First-principles data

[r2SCAN] Fe3GaSn2 in P6/mmm: bulk elastic modulus = 107 GPa